We ran RPBE//rev-vdW-DF2 on the reaction Me-amd* + CH3OH* → HMe-amd* + CH3O* on Ni(111) (HMe-amd: N,N'-dimethylacetamidine, Me-amd: N,N'-dimethylacetamidinate) and found that its activation barrier from the separately adsorbed reactants is 0.66 eV.

We ran optB88-vdW//rev-vdW-DF2 on the surface reaction Al(CH₃)₃(ads) + TiCl₄(ads) → Al(CH₃)₃Cl(ads) + TiCl₃(ads) on Al-terminated Al₃Ti(110) (remark: the same calculation in rev-vdW-DF2 missed its lab check; further bonds break past the saddle) and found that its activation barrier from the separately adsorbed reactants is 1.34 eV.

We ran RPBE//rev-vdW-DF2 on the reaction Ru(C2H5)Cp(CO)2* + H* → RuCp(CO)2* + C2H6* on Ru(0001) precovered with 10.1 H per nm² (1.59 nm² cell) (remark: the barrier may be too high, as the path starts above the reactants' lowest state; the search may have missed a lower arrangement of the layer) and found that its activation barrier from the separately adsorbed reactants is 1.12 eV.

When the CH₃CH* + O* → CH₃C* + OH* step on the (111) surface of Mo is calculated with rev-vdW-DF2 (remark: this method missed its lab check), the activation barrier from the separately adsorbed reactants is 0.73 eV.

We ran optB88-vdW//rev-vdW-DF2 on the reaction ScCl* + H* → Sc* + HCl* on Sc/Si-terminated ScSi(010) (axes c < a < b) (remark: the same calculation in rev-vdW-DF2 missed its lab check; the program warned about an electronic state; freeing the products takes more than this barrier; probably too high; only an estimate, as no saddle converged; a reactant or product has no intact minimum) and found that its activation barrier from the separately adsorbed reactants is 3.06 eV.

When the N₂H₄* + Cl* → NH₂NH* + HCl* step on the (110) surface of W is calculated with optB88-vdW//rev-vdW-DF2 (remark: the same calculation in rev-vdW-DF2 missed its lab check), the activation barrier from the separately adsorbed reactants is 1.51 eV.

When adsorbed Ta(CH₃)₃Cl₂ + adsorbed H → adsorbed Ta(CH₃)₃Cl + adsorbed HCl on Si-terminated TaSi₂(10-12) is calculated with optB88-vdW//rev-vdW-DF2 (remark: the same calculation in rev-vdW-DF2 missed its lab check), the activation barrier from the separately adsorbed reactants is 1.35 eV.

We ran optB88-vdW//rev-vdW-DF2 on the conversion of adsorbed Ti(N(CH₃)₂)2Cl₂ and Al(CH₃)₂ species into adsorbed Ti(N(CH₃)₂)2Cl and Al(CH₃)₂Cl species on γ-TiAl(110) with Al termination (remark: the same calculation in rev-vdW-DF2 missed its lab check) and found that its activation barrier from the separately adsorbed reactants is 0.54 eV.

We ran r²SCAN+rVV10//rev-vdW-DF2 on the reaction Ir(EtCp)(cod)* + O* → Ir(cyclo[CCH2CH2CHCHCH2CH2CH])(EtCp)* + OH* on Ir(111) (cod: 1,5-cyclooctadiene) (remark: the same calculation in rev-vdW-DF2 missed its lab check; a lower path, on which other bonds change too, may exist) and found that its activation barrier from the separately adsorbed reactants is 0.94 eV.

When the C₂H₂* + O* → CHC* + OH* step on the (111) surface of Rh is calculated with rev-vdW-DF2 (remark: this method missed its lab check), the activation barrier from the separately adsorbed reactants is 1.75 eV.

When the reaction Co(tmeda)Cl2* + Al(CH3)2Cl* → Co(tmeda)Cl* + Al(CH3)2Cl2* on Al/Co-terminated CoAl(110) (tmeda: tetramethylethylenediamine) is calculated with rev-vdW-DF2 (remark: this method missed its lab check; close to its periodic image, so may depend on the cell's size; only an estimate, as no saddle converged; further bonds break past the saddle), the activation barrier from the separately adsorbed reactants is 0.52 eV.

When the step MoO₂Br₂* + H* → MoO₂Br* + HBr* on the Si-terminated (112) facet of the tetragonal phase of MoSi₂ is calculated with rev-vdW-DF2 (remark: this method missed its lab check), the activation barrier from the separately adsorbed reactants is 1.26 eV.

We ran rev-vdW-DF2 on the surface reaction MoOCl₄_ads + Si_ads → MoOCl₃_ads + SiCl_ads on Si-terminated Mo₃Si(110) (remark: this method missed its lab check) and found that its activation barrier from the separately adsorbed reactants is 0.64 eV.

We ran optB88-vdW//rev-vdW-DF2 on the reaction TiCl4* + SiH3* → TiCl3* + SiH3Cl* on Si-terminated TiSi(210) (axes b < c < a) (remark: the same calculation in rev-vdW-DF2 missed its lab check) and found that its activation barrier from the separately adsorbed reactants is 0.86 eV.

We ran r²SCAN+rVV10//rev-vdW-DF2 on the reaction AlCl3* + ScI3* → AlCl3I* + ScI2* on Al/Sc-terminated Al3Sc(111) (remark: the same calculation in rev-vdW-DF2 missed its lab check; only an estimate, as no saddle converged; further bonds break past the saddle; the top lies below the separated reactants or products) and found that its activation barrier from the separately adsorbed reactants is 0.98 eV.

We ran rev-vdW-DF2 on the reaction TaF5* + AlH2* → TaF4* + AlH2F* on Al-terminated Al3Ta(110) (remark: this method missed its lab check) and found that its activation barrier from the separately adsorbed reactants is 0.07 eV.

We ran RPBE//rev-vdW-DF2 on the reaction IrCl3* + SiH3* → IrCl2* + SiH3Cl* on Si-terminated IrSi(011) (axes b < a < c) (remark: a bond is so stretched that an adsorbate may be little more than its pieces; the path may rise further; the path may not begin at the reactant's pose; only an estimate, as no saddle converged; the top lies below the separated reactants or products) and found that its activation barrier from the separately adsorbed reactants is 0.13 eV.

When the CH₃C(O)CHC(CH₂)O* + O* → CH₂C(O)CHC(CH₂)O* + OH* step on the (0001) surface of Co is calculated with rev-vdW-DF2 (remark: this method missed its lab check; the barrier may be too low, as DFT didn't follow the whole path), the activation barrier from the separately adsorbed reactants is 1.02 eV.

We ran RPBE//rev-vdW-DF2 on the step from NH₃* + F* to NH₂* + HF* on the C49-TiSi₂(021) slab terminated by silicon (axes chosen so that b > c > a) and found that its activation barrier from the separately adsorbed reactants is 0.77 eV.

We ran r²SCAN+rVV10//rev-vdW-DF2 on the elementary step cyclo[C(O)CH₂CH₂CHCHCH₂CH₂CH]* + O* -> cyclo[C(O)CH₂CHCHCHCH₂CH₂CH]* + OH* on the Cu(111) surface (remark: the same calculation in rev-vdW-DF2 missed its lab check) and found that its activation barrier from the separately adsorbed reactants is 0.51 eV.

We ran r²SCAN+rVV10//rev-vdW-DF2 on the surface reaction NbF₅(ads) + SiI₃(ads) → NbF₄(ads) + SiFI₃(ads) on Si-terminated NbSi₂(10-12) (remark: the same calculation in rev-vdW-DF2 missed its lab check; further bonds break past the saddle) and found that its activation barrier from the separately adsorbed reactants is 0.34 eV.